DFT results

## SrPd2SnSb [P4/nmm]
DFT-r2SCAN results
mass density: 7.77 g/cc